Computed values

Crystal, Space group, Case, Functional, Remark, Result, expt.
SrCaRh4Sn4, Cmmm, -, r2SCAN, -, mass density 7.597 g/cc; mean nearest-neighbor separation 2.763 Å; lattice parameter a 6.236 Å; lattice constant b 11.41 Å; lattice parameter c 6.232 Å; mean separation ⟨d⟩ between strontium and its 16 closest neighbors 3.532 Å, -
Mg4Cd2S5O, "Cm, No. 8", -, r2SCAN, -, mass density 3.216 g/cc; mean nearest-neighbor separation 2.314 Å; lattice parameter a 20.45 Å; lattice constant b 3.920 Å; lattice parameter c 6.803 Å; lattice angle β of the conventional cell 109.3 deg, -
Sc8CoIr, P-1, -, r2SCAN, -, mass density 4.760 g/cc; mean nearest-neighbor separation 2.722 Å; lattice parameter a 5.935 Å; lattice constant b 5.939 Å; lattice parameter c 6.540 Å; mean separation ⟨d⟩ between cobalt and its 8 closest neighbors 2.721 Å, -
Ag5Ba, "F-43m, No. 216", -, r2SCAN, -, mass density 8.531 g/cc; mean nearest-neighbor separation 3.000 Å; lattice parameter a 8.076 Å; mean Ba-site bond distance (CN = 16) 3.388 Å, -
Cd2Zn2SSe3, Amm2, -, HSE06, -, mass density 5.170 g/cc; mean nearest-neighbor separation 2.475 Å; lattice parameter a 4.132 Å; lattice constant b 8.222 Å; lattice parameter c 11.81 Å; mean separation ⟨d⟩ between selenium and its 4 closest neighbors 2.558 Å, -
LaTeF, "P-6m2, No. 187", -, r2SCAN, -, mass density 6.499 g/cc; mean nearest-neighbor separation 2.779 Å; lattice parameter a 4.303 Å; lattice parameter c 4.549 Å; mean Te-site bond distance (CN = 12) 3.368 Å, -
Ag2SrSe2, "P-3m1, No. 164", -, r2SCAN, -, mass density 6.162 g/cc; mean nearest-neighbor separation 2.817 Å; lattice parameter a 4.442 Å; lattice parameter c 7.273 Å; mean Se-site bond distance (CN = 7) 2.907 Å, -
TaLaCa2O6, "C2/m, No. 12", -, HSE06, -, mass density 5.765 g/cc; mean nearest-neighbor separation 2.100 Å; lattice parameter a 9.962 Å; lattice constant b 5.908 Å; lattice parameter c 5.792 Å; lattice angle β of the conventional cell 123.1 deg, -
Zn4CdS3Te2, P1, -, r2SCAN, -, mass density 5.039 g/cc; mean nearest-neighbor separation 2.430 Å; lattice parameter a 5.774 Å; lattice constant b 7.022 Å; lattice parameter c 7.050 Å; mean separation ⟨d⟩ between zinc and its 4 closest neighbors 2.465 Å, -
In2YTe2S2, "Cm, No. 8", -, r2SCAN, -, mass density 5.292 g/cc; mean nearest-neighbor separation 2.780 Å; lattice parameter a 13.51 Å; lattice constant b 4.101 Å; lattice parameter c 7.330 Å; lattice angle β of the conventional cell 99.61 deg, -
AuBS2, "P21, No. 4", -, PBEsol, -, mass density 6.481 g/cc; mean nearest-neighbor separation 1.951 Å; lattice parameter a 4.299 Å; lattice constant b 4.700 Å; lattice angle β of the conventional cell 92.30 deg, -
Bi6La3Sb2As, "C2/m, No. 12", -, PBEsol, -, mass density 9.640 g/cc; mean nearest-neighbor separation 3.257 Å; lattice parameter a 12.29 Å; lattice constant b 6.651 Å; lattice parameter c 8.416 Å; lattice angle β of the conventional cell 95.28 deg, -
AlMg2In3Y3La3, "Imm2, No. 44", -, r2SCAN, -, mass density 5.393 g/cc; mean nearest-neighbor separation 3.254 Å; lattice parameter a 5.420 Å; lattice constant b 16.36 Å; lattice parameter c 7.663 Å; mean In-site bond distance (CN = 14) 3.552 Å, -
Al5GaAs6, "C222, No. 21", -, r2SCAN, -, mass density 3.961 g/cc; mean nearest-neighbor separation 2.457 Å; lattice parameter a 5.676 Å; lattice constant b 17.03 Å; lattice parameter c 5.675 Å; mean As-site bond distance (CN = 4) 2.458 Å, -
WReTeSe3, Pmn21, -, r2SCAN+rVV10, -, mass density 9.296 g/cc; mean nearest-neighbor separation 2.534 Å; lattice parameter a 3.343 Å; lattice constant b 5.767 Å; lattice parameter c 13.61 Å; mean separation ⟨d⟩ between tellurium and its 3 closest neighbors 2.699 Å, -
Zn8Cd, "I4/mmm, No. 139", -, r2SCAN, -, mass density 7.705 g/cc; mean nearest-neighbor separation 2.683 Å; lattice parameter a 8.345 Å; lattice parameter c 3.933 Å; mean Cd-site bond distance (CN = 12) 2.843 Å, -
Zn2Sc2Zr, I4/mmm, -, r2SCAN, -, mass density 5.242 g/cc; mean nearest-neighbor separation 2.864 Å; lattice parameter a 3.150 Å; lattice parameter c 19.92 Å; mean Zn-site bond distance (CN = 12) 2.911 Å, -
Zn2SSe, I-42d, -, r2SCAN, -, mass density 4.760 g/cc; mean nearest-neighbor separation 2.368 Å; lattice parameter a 5.527 Å; lattice parameter c 11.04 Å; mean Zn-site bond distance (CN = 4) 2.394 Å, -
Pb5SnFe6, "Imm2, No. 44", -, r2SCAN, -, mass density 10.22 g/cc; mean nearest-neighbor separation 2.724 Å; lattice parameter a 5.475 Å; lattice constant b 9.322 Å; lattice parameter c 9.486 Å; mean separation ⟨d⟩ between tin and its 6 closest neighbors 2.772 Å, -
Ba3HfTi2O9, P-3m1, -, HSE06, -, mass density 6.964 g/cc; mean nearest-neighbor separation 2.156 Å; lattice parameter a 5.712 Å; lattice parameter c 7.005 Å; mean Hf-site bond distance (CN = 6) 2.087 Å, -
ordered CaInI1.5Cl1.5, "Cm, No. 8", -, r2SCAN, -, mass density 3.809 g/cc; mean nearest-neighbor separation 2.951 Å; lattice parameter a 15.12 Å; lattice constant b 4.405 Å; lattice parameter c 10.43 Å; lattice angle β of the conventional cell 90.10 deg, -
TiTa2C3, "P4/nmm, No. 129", -, r2SCAN, -, mass density 11.40 g/cc; mean nearest-neighbor separation 2.169 Å; lattice parameter a 3.134 Å; lattice parameter c 13.22 Å; mean Ti-site bond distance (CN = 6) 2.198 Å, -
RhRbTe2, "R3m, No. 160", -, r2SCAN, -, mass density 6.223 g/cc; mean nearest-neighbor separation 2.930 Å; lattice parameter a 4.121 Å; lattice parameter c 24.14 Å; mean Te-site bond distance (CN = 3) 2.706 Å, -
Al6SbAs5, "Cm, No. 8", -, r2SCAN, -, mass density 3.679 g/cc; mean nearest-neighbor separation 2.486 Å; lattice parameter a 7.075 Å; lattice constant b 12.26 Å; lattice parameter c 7.245 Å; lattice angle β of the conventional cell 108.9 deg, -
AuK4RbSb2, "R-3m, No. 166", -, HSE06, -, mass density 3.728 g/cc; mean nearest-neighbor separation 3.254 Å; lattice parameter a 6.004 Å; lattice parameter c 29.21 Å; mean Au-site bond distance (CN = 2) 2.650 Å, -
MoO2Cl2, Pmc21, -, r2SCAN+rVV10, -, mass density 2.763 g/cc; mean nearest-neighbor separation 1.949 Å; lattice parameter a 7.901 Å; lattice constant b 3.923 Å; lattice parameter c 7.711 Å; mean separation ⟨d⟩ between molybdenum and its 2 closest neighbors 1.722 Å, MoO2Cl2 (phase not stated): density = 3.31 g/cm³ (290 K)
In2Cu3Mg, "P-3m1, No. 164", -, r2SCAN, -, mass density 7.658 g/cc; mean nearest-neighbor separation 2.699 Å; lattice parameter a 4.476 Å; lattice parameter c 5.557 Å; mean Cu-site bond distance (CN = 8) 2.759 Å, -
GaFe, "Pm-3m, No. 221", -, r2SCAN, -, mass density 8.210 g/cc; mean nearest-neighbor separation 2.546 Å; lattice parameter a 2.939 Å; mean Ga-site bond distance (CN = 8) 2.546 Å, -
spinel V2MgO4, -, (001) in-plane biaxial strain of +3%, r2SCAN, not the ground state, mass density 4.269 g/cc; mean nearest-neighbor separation 1.979 Å; d_min(Mg–first shell) 1.971 Å; maximum distance from Mg to its first-shell neighbors 1.971 Å; strain along the (001) plane normal -5.565 %, "unstrained V2MgO4 (spinel, Fd-3m): density = 4.246 g/cm³ (X-ray density)"
SrMg6In2, P4/mmm, -, PBEsol, -, mass density 3.368 g/cc; mean nearest-neighbor separation 3.013 Å, -
Ga5In2P6Sb, "R3m, No. 160", -, r2SCAN, -, mass density 4.578 g/cc; mean nearest-neighbor separation 2.397 Å; lattice parameter a 4.014 Å; lattice parameter c 69.08 Å; mean P-site bond distance (CN = 4) 2.439 Å, -
YLaRbKTe3S, "Pm, No. 6", -, r2SCAN, -, mass density 4.393 g/cc; mean nearest-neighbor separation 3.097 Å; lattice parameter a 7.823 Å; lattice constant b 4.502 Å; lattice parameter c 8.748 Å; lattice angle β of the conventional cell 109.7 deg, -